Computed values

Q: What does MACE-MPA-0+D3(BJ) (machine-learned potential) give for KNaLi₂Te₂ (No. 51) (1 + 1 superlattice)?
A: The bulk modulus B is 27 GPa.

Task: estimate the PET-OMAD-S (machine-learned potential) result for TaVNb2As2P2 (Pmn21) (2 + 2 superlattice).
Answer: bulk modulus B 171 GPa

Task: estimate the SevenNet-0 (machine-learned potential) result for In4AsPSb2 (Pc) (2 + 2 superlattice).
Answer: bulk modulus B 38 GPa

Q: What does MACE-MPA-0 (machine-learned potential) give for NiAgCu2Al2 (P4mm) (1 + 1 superlattice)?
A: The bulk modulus B is 115 GPa.

Task: estimate the SevenNet-l3i5 (machine-learned potential) result for HfZrSiGeO₈ (No. 82) (1 + 1 superlattice).
Answer: bulk modulus B 220 GPa

Q: What does PET-MAD-S 1.6+D3(BJ) (machine-learned potential) give for Al₂AsPS₄Se₄ (No. 3) (1 + 1 superlattice)?
A: The bulk modulus B is 19 GPa.

Q: What does DFT (PBEsol) give for Ni₂SnBi (No. 164) (2 + 2 superlattice)?
A: The bulk modulus B is 117 GPa.

When WS2 (P63/mmc) is measured, the bulk modulus is 61 GPa.
Task: estimate the PBE+D3(BJ) result for WS2 (P63/mmc).
Answer: bulk modulus B 66 GPa

Q: What does SevenNet-l3i5 (machine-learned potential) give for MnFe₆Co (No. 38)?
A: The bulk modulus B is 218 GPa.

Q: What does PET-OMAD-S (machine-learned potential) give for Sc4AlInN6 (Pmmm) (1 + 1 superlattice)?
A: The bulk modulus B is 202 GPa.

Task: estimate the DFT (PBEsol) result for SnGeSi4 (I-4m2) (1 + 1 superlattice).
Answer: bulk modulus B 77 GPa

Q: What does DFT (PBEsol) give for CsCl-type LiAg?
A: The bulk modulus B is 49 GPa.

Task: estimate the DFT (PBE) result for NiWNb₂Mo₄ (No. 123) (1 + 1 superlattice).
Answer: bulk modulus B 226 GPa

Task: estimate the PET-OMAD-S (machine-learned potential) result for Pd₂GeSi (No. 26).
Answer: bulk modulus B 147 GPa

In the lab, ZnSiO3 (ilmenite) shows a bulk modulus of 216 GPa (K' assumed 4, static compression XRD).
Q: What does SevenNet-l3i5 (machine-learned potential) give for ZnSiO3 (C2/m)?
A: The bulk modulus B is 170 GPa.

Q: What does PET-OMAD-S (machine-learned potential) give for PbSiSn₂ (No. 160)?
A: The bulk modulus B is 42 GPa.